Calculated properties

| Compound | Space group | Case | Functional | Remark | Substitution energy E_sub [eV] |
|---|---|---|---|---|---|
| Ta5Si3 | Fmmm | Cr substituting for Si (9-fold site), 1 in 12 | mBEEF | doubtful: it includes the strain energy of another functional's geometry | 3.08 |